First-principles data

triclinic Hf2ON2 (P1); r²SCAN; m_h* at 8° from [011] 1.2 mₑ; m_h* at 15° from [110] 1.7 mₑ; m_h* at 14° from [1−11] 4.5 mₑ
monoclinic GdAgNa2Br6 (C2); r2SCAN+rVV10; average Bader volume of Na 9.3 Å³; average Bader volume of Ag 20.4 Å³; average Bader volume of Gd 16.9 Å³; average Bader volume of Br 39.3 Å³
Ca2Au3 (Immm); r²SCAN; calculated electronic band gap 0.00 eV
tetragonal Mg2AcEu (P4/mmm); r²SCAN; calculated band gap in the presence of spin-orbit coupling 0.00 eV
YRuGe (I4/mmm); r²SCAN; wavelength of the dip in R(λ) 660 nm; reflectance at the dip 48 %
orthorhombic SiPI (Pca21); r2SCAN+rVV10; c-axis electron effective mass 0.38 mₑ; electron effective mass along the a axis 1.2 mₑ; electron effective mass along [010] 1.8 mₑ
tetragonal SnPtRh2 (P4/mmm); r²SCAN; interband ε_2 averaged over 800–2500 nm 31
Pt3Bi4 (C2/m); r²SCAN; second-order elastic constant C11 111 GPa; second-order elastic constant C12 69.5 GPa; second-order elastic constant C13 45.4 GPa; second-order elastic constant C22 135 GPa; second-order elastic constant C23 65.1 GPa; second-order elastic constant C33 139 GPa
trigonal Cu2YLiP2 (P-3m1); r²SCAN; Y 4d projected DOS at the Fermi level (states/eV per Y atom) 0.12; Cu 3d projected DOS at the Fermi level (states/eV per Cu atom) 0.025; P 3p projected DOS at the Fermi level (states/eV per P atom) 0.055
Y8IrZn2 (C2/m); r²SCAN; zz component of the Zn electric-field-gradient tensor in its principal axis system -4.46 ×10²¹ V/m²; (V_xx − V_yy)/V_zz at the Zn site 0.46; magnitude of C_Q(Zn) 13.2 MHz; highest-frequency Zn NQR line 3.80 MHz
orthorhombic Co5ScP3 (Pnma); r²SCAN; second-order elastic constant C44 113 GPa; second-order elastic constant C55 124 GPa; second-order elastic constant C66 138 GPa
Ni4Pt5Ag (P4/mmm); r²SCAN; electronic density of states N(E_F) with SO coupling 0.87 per eV per atom